Computed values

monoclinic HfO2 (P21/c), Si on Hf's site next to a vacancy of Hf, charge -3, C1 symmetry; PBEsol at r²SCAN's lattice; average Si–O bond length over 2 bonds to the defect Si: 1.591 angstrom
single F atom adsorbed on a free-standing 2H-WSe2 monolayer at +4% biaxial strain; HSE06 hybrid DFT; maximum stable defect charge q_max: 1 e; lower end of the range of stable charges: -1 e
β-Ga2O3 (C2/m), S on O's site, charge +1, spin 1/2, on the O site with 3 Ga at a mean 1.91 Å, about C1 symmetry, nucleus: O with 4 Ga at 1.89 to 2.12 Å, 2.92 Å from the atom with the most spin; r²SCAN on HSE06 geometries (remark: this charge is never the stable one; in a test radical the isotropic part was over 25% off the all-electron value); a_iso(¹⁷O): -12.1 MHz; ¹⁷O anisotropic hfi parameter (A∥ − a)/2: -5.06 MHz
Zn_2 adsorbed on bare NiSi(010) in the Pnma setting with b as the shortest cell edge, lowest form found, including any reaction with the surface; r²SCAN+rVV10 (remark: it reacts with the surface, and a lower structure may well be missing; the thin slab distorts; the surface is metastable, as it has a lower form); minimum Zn-Zn interatomic distance in the cluster: 3.01 angstrom; minimum distance to surface Si atoms: 2.36 angstrom; cluster net charge from Bader analysis: 0.53 e; μ_spin(cluster), Hirshfeld: 0.0 μ_B; binding energy of the cluster to the surface, relative to the free cluster in the same frozen geometry (positive if bound): 4.01 eV
O diffusion in the Ir bulk; r²SCAN+rVV10 (remark: the same calculation in r2SCAN missed its lab check); Em of interstitial O: 2.59 eV
free-standing (001) slab of monoclinic (P21/c) ZrO2 with 6 cation layers, 2×1 cell, bare, doped with 2 Y for Zr and 1 O vacancy per 54 Å² cell, dopants in the outermost cation layer; r²SCAN+rVV10 (remark: not checked against measurements); ECN_av(Y): 4.6; mean distance from Y to its bonded neighbours: 2.213 angstrom; mean QTAIM charge of Y: 2.20 e; Y–Y NN distance: 4.14 angstrom; min. V_O–Y spacing: 2.39 angstrom; mean change of the bond vectors well away from the dopants: 0.05 angstrom
the reaction Al(CH3)3Br* → Al(CH3)2Br* + CH3* on Al-terminated D023-ZrAl3(110); rev-vdW-DF2 (remark: further bonds break past the saddle); Al-C bond length in the transition state (breaking bond): 3.37 angstrom; imaginary frequency of the transition state (magnitude, rigid slab): 68 cm-1; net Bader charge on the adsorbate in the activated complex: -0.78 e; ZPE correction to Ea,fwd: 0.01 eV
yttrium monosilicide (Cmcm, orthorhombic), defect pair of the Y vacancy and a N interstitial, in a hole beside the vacant site; PBEsol + defect scattering theory (remark: not checked against measurements; probably only metastable against splitting into two defects); direction-averaged residual resistivity per atomic percent in the dilute limit: 78.3 μΩ cm per at.%